DFT results

[AM05] BiTlF6 (Fm-3m): calculated bandgap energy = 2.0 eV
[TPSS] tetragonal SnRh6Mo (P4/mmm): calculated bandgap energy = 0.0 eV
[r2SCAN] orthorhombic Ru2CrY2 (Immm): calculated bandgap energy = 0.0 eV
[HSE12] rhombohedral In2Sr3O4Te2 (R-3m), at a pressure of 4.5 GPa: calculated bandgap energy = 0.0 eV
[rev-vdW-DF2] monoclinic ReW2S4Se2 (Cm), at a pressure of 1 GPa: calculated bandgap energy = 0.0 eV
[r2SCAN] hexagonal Sc4GaC2Bi (P-6m2): calculated bandgap energy = 0.0 eV
[HSE06] tetragonal Ta2LaSi2 (I4/mmm): calculated bandgap energy = 0.0 eV
[evGW@r2SCAN] cubic BiLi3O4 (I-43m): calculated bandgap energy = 4.0 eV
[GW (G0W0 from HSE06)] monoclinic ZrPbSi2O7 (C2): calculated bandgap energy = 5.9 eV
[LDA] rhombohedral HfTeHI (R3m), under +6.75% shear between [1-100] and [0001]: calculated bandgap energy = 1.3 eV
[HSE06] tetragonal PdRu3Sc4 (I4/mmm): calculated bandgap energy = 0.0 eV
[B3LYP] PbFCl-type GdOCl, uniaxial [001] strain of +3%: calculated bandgap energy = 6.2 eV
[PBEsol+D3(BJ)] monoclinic Al2Na2As3 (P21/c), -1.2% (010) biaxial strain: calculated bandgap energy = 1.2 eV
[v2-sregTM] RaCrS2 (P4/nmm), spins alternating (110) planes (remark: doubtful: the gap is so narrow that the bands may be crossed or inverted): calculated bandgap energy = 0.1 eV
[r2SCAN] CaOF (C2/m): calculated bandgap energy = 4.2 eV
[MVS] 2H-YCuO2 (P63/mmc), +1.2% biaxial strain in the (10-10) plane: calculated bandgap energy = 2.9 eV; vs measured: unstrained YCuO2 (phase not stated): optical gap 3.5 eV
[revPBE0] trigonal ordered MgS0.125Se0.875 (P3m1): calculated bandgap energy = 4.5 eV
[PBEsol+D3] monoclinic K2Ge2Se5 (P21/c): calculated bandgap energy = 1.9 eV
[r2SCAN] HfV2Te4 (Cm) (remark: doubtful: the gap is so narrow that the bands may be crossed or inverted): calculated bandgap energy = 0.1 eV
[evGW0@PBEsol] epsilon-Bi2O3 (Pccn), +2% uniaxial strain along [100]: calculated bandgap energy = 3.2 eV; vs measured: unstrained Bi2O3 (tetragonal): band gap 2.78 eV
[HSE06] monoclinic Fe2YLaCSi2 (Cm), uniaxial [010] strain of +2.4%: calculated bandgap energy = 0.0 eV
[PBEsol] trigonal InFe5 (P-3m1): calculated bandgap energy = 0.0 eV
[HSE06] NiAuZn10 (Imm2): calculated bandgap energy = 0.0 eV
[HSE06] rhombohedral Al4NiRh2 (R-3m), -4.5% (0001) biaxial strain: calculated bandgap energy = 0.0 eV